{"compound": "amorphous InGaZnO4", "system": "Zn atom (bonded to 5 O; 2.49 Å from the defect) at interstitial H (charge -1; as a hydroxyl; nearest metals Zn at 2.4 Å, Zn at 2.5 Å, Zn at 2.6 Å, In at 2.6 Å and Ga at 2.8 Å)", "method": "r²SCAN", "remark": "such values missed their lab check; a learned potential made the glass; it may ionize in a larger cell; metals trap two of the electrons, and in HSE06 such forms are almost never as stable as charge +1", "⁶⁷Zn C_Q [MHz]": 14.3, "EFG tensor asymmetry": 0.63}
{"compound": "amorphous Ga-Zn oxide (Ga:Zn = 1:5)", "system": "Zn atom (bonded to 4 O; 3.74 Å from the defect) at interstitial H (charge -1; as a hydroxyl; nearest metals Zn at 2.4 Å, Zn at 2.4 Å, Zn at 2.6 Å, Zn at 2.6 Å and Zn at 2.7 Å)", "method": "r²SCAN", "remark": "such values missed their lab check; a learned potential made the glass; metals trap two of the electrons, and in HSE06 such forms are almost never as stable as charge +1; includes a lasting rearrangement of the glass; the sign means little, as η is near 1", "⁶⁷Zn C_Q [MHz]": -22.5, "EFG tensor asymmetry": 0.91}
{"compound": "a-InGaZnO (In:Ga:Zn = 5:1:6)", "system": "Zn atom (with a share of the trapped electrons; neighbours O at 2.00, 2.24 and 2.26 Å; H at 1.67 Å; nearest metal Zn at 2.46 Å; 1.67 Å from the defect) at an O vacancy holding one H (charge -1; as H on metal; the missing O was bonded to 1 In and 3 Zn; nearest metals Zn at 1.6 Å, Zn at 1.8 Å, In at 2.0 Å, Zn at 2.2 Å and Zn at 3.1 Å)", "method": "HSE06 on r2SCAN geometries", "remark": "such values missed their lab check; a learned potential made the glass; it may ionize in a larger cell; metals trap two of the electrons, and in HSE06 such forms are almost never as stable as charge +1", "⁶⁷Zn C_Q [MHz]": 10.4, "EFG tensor asymmetry": 0.61}
{"compound": "amorphous In-Ga-Zn oxide (In:Ga:Zn = 1:1:2)", "system": "Zn atom (bonded to 4 O; 3.69 Å from the defect) at an O vacancy holding one H (charge -1; as H on metal; the missing O was bonded to 2 In and 2 Zn; nearest metals Zn at 1.6 Å, In at 1.9 Å, Zn at 2.3 Å, In at 2.8 Å and Zn at 3.5 Å)", "method": "LAK on r2SCAN geometries", "remark": "such values missed their lab check; a learned potential made the glass; metals trap two of the electrons, and in HSE06 such forms are almost never as stable as charge +1", "⁶⁷Zn C_Q [MHz]": 15.3}
{"compound": "amorphous In-Ga-Zn oxide (In:Ga:Zn = 1:1:4)", "system": "Zn atom (bonded to 4 O; 3.05 Å from the defect) at an O vacancy holding one H (charge +1; as H on metal; the missing O was bonded to 1 In and 2 Zn; nearest metals Zn at 1.8 Å, In at 2.0 Å, Zn at 3.0 Å, Zn at 3.1 Å and Ga at 3.1 Å)", "method": "LAK on r2SCAN geometries", "remark": "such values missed their lab check; a learned potential made the glass", "⁶⁷Zn C_Q [MHz]": 29.7}
{"compound": "a-InGaZnO (In:Ga:Zn = 1:3:2)", "system": "Zn atom (bonded to 4 O; 3.52 Å from the defect) at interstitial H (charge -1; as H on metal; nearest metals Zn at 1.9 Å, In at 1.9 Å, Ga at 2.6 Å, In at 2.8 Å and Zn at 2.8 Å)", "method": "r²SCAN", "remark": "such values missed their lab check; a learned potential made the glass; usually not the lowest form at this charge; includes a lasting rearrangement of the glass", "⁶⁷Zn C_Q [MHz]": 17.7, "EFG tensor asymmetry": 0.89}
{"compound": "amorphous oxide of In and Zn in the atomic ratio 1:2", "system": "Zn atom (bonded to 4 O; to 5 O without the defect; 2.33 Å from the defect) at interstitial H (charge -1; as H on metal; nearest metals Zn at 1.6 Å, Zn at 1.8 Å, Zn at 2.3 Å, Zn at 3.1 Å and In at 3.3 Å)", "method": "LAK on r2SCAN geometries", "remark": "such values missed their lab check; a learned potential made the glass; usually not the lowest form at this charge; includes a lasting rearrangement of the glass", "⁶⁷Zn C_Q [MHz]": 18.2}
{"compound": "a-InGaZnO (In:Ga:Zn = 2:1:2)", "system": "Zn atom (bonded to 5 O; 3.85 Å from the defect) at an O vacancy (charge +2; the missing O was bonded to 1 In, 1 Ga and 1 Zn; nearest metals Zn at 2.3 Å, Ga at 2.7 Å, In at 3.0 Å, In at 3.1 Å and Ga at 3.4 Å)", "method": "LAK on r2SCAN geometries", "remark": "such values missed their lab check; a learned potential made the glass", "⁶⁷Zn C_Q [MHz]": -22.9}
{"compound": "amorphous oxide of In and Zn in the atomic ratio 1:3", "system": "Zn atom (neighbours O at 1.92, 1.94 and 1.94 Å; H at 1.64 Å; nearest metal Zn at 2.68 Å; 1.64 Å from the defect) at an O vacancy holding one H (charge -1; as H on metal; the missing O was bonded to 1 In and 3 Zn; nearest metals Zn at 1.5 Å, Zn at 1.8 Å, In at 2.0 Å, Zn at 2.5 Å and Zn at 3.1 Å)", "method": "HSE06 on r2SCAN geometries", "remark": "such values missed their lab check; a learned potential made the glass; it may ionize in a larger cell; metals trap two of the electrons, and in HSE06 such forms are almost never as stable as charge +1; the sign means little, as η is near 1", "⁶⁷Zn C_Q [MHz]": -14.7, "EFG tensor asymmetry": 0.95}
{"compound": "amorphous In-Ga-Zn oxide (In:Ga:Zn = 1:3:6)", "system": "Zn atom (bonded to 3 O and 1 H; to 4 O without the defect; 2.20 Å from the defect) at an O vacancy holding two H (charge 0; as two H on metals; the missing O was bonded to 1 In, 1 Ga and 2 Zn; nearest metals Ga at 1.8 Å, Zn at 1.8 Å, Zn at 2.5 Å, In at 2.9 Å and Zn at 3.5 Å)", "method": "r²SCAN", "remark": "such values missed their lab check; a learned potential made the glass; includes a lasting rearrangement of the glass", "⁶⁷Zn C_Q [MHz]": 44.9, "EFG tensor asymmetry": 0.33}
{"compound": "amorphous In-Ga-Zn oxide (In:Ga:Zn = 4:2:3)", "system": "Zn atom (bonded to 4 O; 3.59 Å from the defect) at an O vacancy holding one H (charge +1; as H on metal; the missing O was bonded to 3 In and 1 Zn; nearest metals In at 1.9 Å, Zn at 2.0 Å, In at 2.5 Å, In at 3.1 Å and Zn at 3.5 Å)", "method": "HSE06 on r2SCAN geometries", "remark": "such values missed their lab check; a learned potential made the glass", "⁶⁷Zn C_Q [MHz]": -15.6}
{"compound": "amorphous Ga-Zn oxide (Ga:Zn = 1:2)", "system": "Zn atom (neighbours O at 1.92, 1.99 and 2.02 Å; H at 1.64 Å; nearest metal Zn at 2.90 Å; 1.64 Å from the defect) at interstitial H (charge -1; as H on metal; nearest metals Zn at 1.6 Å, Zn at 1.7 Å, Zn at 2.9 Å, Ga at 3.0 Å and Zn at 3.2 Å)", "method": "HSE06 on r2SCAN geometries", "remark": "such values missed their lab check; a learned potential made the glass; usually not the lowest form at this charge", "⁶⁷Zn C_Q [MHz]": -17.8, "EFG tensor asymmetry": 0.85}
{"compound": "amorphous In-Ga-Zn oxide (In:Ga:Zn = 3:1:2)", "system": "Zn atom (bonded to 4 O; 3.76 Å from the defect) at an O vacancy (charge +2; the missing O was bonded to 1 In, 1 Ga and 2 Zn; nearest metals Zn at 2.0 Å, Zn at 2.3 Å, In at 2.6 Å, Ga at 2.6 Å and In at 3.3 Å)", "method": "HSE06 on r2SCAN geometries", "remark": "such values missed their lab check; a learned potential made the glass", "⁶⁷Zn C_Q [MHz]": -29.9}
{"compound": "amorphous In-Ga-Zn oxide (In:Ga:Zn = 2:1:1)", "system": "Zn atom (bonded to 4 O; 3.73 Å from the defect) at an O vacancy (charge 0; the missing O was bonded to 1 In, 1 Ga and 1 Zn; nearest metals Zn at 1.5 Å, Ga at 1.7 Å, In at 2.1 Å, Ga at 2.9 Å and Zn at 3.5 Å)", "method": "LAK on r2SCAN geometries", "remark": "such values missed their lab check; a learned potential made the glass", "⁶⁷Zn C_Q [MHz]": 28.0}
{"compound": "amorphous In-Ga-Zn oxide (In:Ga:Zn = 5:1:3)", "system": "Zn atom (bonded to 3 O; 3.06 Å from the defect) at an O vacancy holding two H (charge 0; as two H on metals; the missing O was bonded to 2 In and 1 Zn; nearest metals In at 2.1 Å, In at 2.1 Å, Zn at 2.2 Å, In at 3.2 Å and Zn at 3.2 Å)", "method": "HSE06 on r2SCAN geometries", "remark": "such values missed their lab check; a learned potential made the glass", "⁶⁷Zn C_Q [MHz]": 57.5}
{"compound": "amorphous oxide of In and Zn in the atomic ratio 1:1", "system": "Zn atom (bonded to 4 O; 3.40 Å from the defect) at interstitial H (charge -1; as H on metal; nearest metals Zn at 1.7 Å, In at 1.8 Å, Zn at 2.7 Å, Zn at 2.8 Å and Zn at 2.8 Å)", "method": "r²SCAN", "remark": "such values missed their lab check; a learned potential made the glass; usually not the lowest form at this charge", "⁶⁷Zn C_Q [MHz]": 19.6, "EFG tensor asymmetry": 0.46}